Computed values

Crystal	Space group	System	Theory	Remark	Highest zone-center phonon frequency [cm-1]	expt.
Ba2Ag	I4/mcm	-	HSE	without LO-TO splitting	84	-
ScIn2GaO6	P-6m2	-	r²SCAN	without LO-TO splitting	669	-
TaVPd2Si4	P4/mmm	-	PET-MAD-S 1.6 (machine-learned potential)	without LO-TO splitting	318	-
Hf2ZrRh	P4/mmm	+1.6% uniaxial strain along [110]	SG4	without LO-TO splitting	188	-
Mo2Zn	P-3m1	-	GGA-PBEsol	without LO-TO splitting	228	-
MgCdZnO3	P21/m	-	r²SCAN	without LO-TO splitting	553	-
NaMoCl6	R-3	-	r²SCAN	without LO-TO splitting	361	-
ScNiC2	Amm2	-	PET-OMAD-S (machine-learned potential)	without LO-TO splitting	1363	-
Sc3Pd2Zn3Si	P-62m	-	HSE	without LO-TO splitting	295	-
SrIn2H2	P-3m1	-	GGA-PBEsol	without LO-TO splitting	1201	-
Pb2H2O2ClBr	P3m1	-	r²SCAN	without LO-TO splitting	3727	-
ScAgGa	P-6m2	+1.5% uniaxial strain along [1-100], other dimensions held	HSE	without LO-TO splitting	206	-
TiMo5	Cmmm	-	EAM (force field)	without LO-TO splitting	300	-
NaBaLaWO6	F-43m	-	MACE-MPA-0 (machine-learned potential)	without LO-TO splitting	827	-
infinite-layer LaNiO2	-	-	HSE	doubtful; without LO-TO splitting	555	-
AlWN3	Ama2	-	r²SCAN	without LO-TO splitting	1180	-
magnesium germanium arsenide (MgGeAs2)	I-42d	-	HSE	without LO-TO splitting	295	-
InAsS3	C2/m	on the lattice of InSbS3	HSE06+D3(BJ)	without LO-TO splitting	354	-
R-niobium(V) oxide	-	-	BLYP	without LO-TO splitting	790	highest zone-centre phonon 995 cm⁻¹ (N, 298 K)
Ir2Cu2Ni	R-3m	-	PET-OMat-S (machine-learned potential)	without LO-TO splitting	267	-
Ta2V2CN3	Pm	-	GGA-PBEsol	without LO-TO splitting	713	-
CoNiZnGa	I-4m2	-	HSE	without LO-TO splitting	242	-
bismuth tetratitanate (Bi2Ti4O11)	C2/m	+0.5% uniaxial strain along [010]	r²SCAN	without LO-TO splitting	897	-
Mg3SSe2	Immm	-	GGA-PBEsol	without LO-TO splitting	261	-
Ba6S5Te	C2/m	-	r²SCAN	without LO-TO splitting	218	-
silver tetrathiophosphate (Ag3PS4)	Pmn21	+1% biaxial strain in the (001) plane	CHGNet 0.3.0 (machine-learned potential)	without LO-TO splitting	389	-
RuCoNiAl3	P4mm	-	HSE03	without LO-TO splitting	413	-
Ga5AlP4As2	P3m1	+2% uniaxial strain along [11-20]	HSE	without LO-TO splitting	477	-
Ga3As2Sb	Cm	-	GGA-PBEsol	without LO-TO splitting	256	-
BeGaAlSe4	I-4	+0.8% biaxial strain in the (001) plane	HSE	without LO-TO splitting	491	-
VPd2Ag	P4/mmm	-	PET-OMAD-S (machine-learned potential)	without LO-TO splitting	271	-
MoRhP	P-62m	-	GGA-PBEsol	without LO-TO splitting	454	-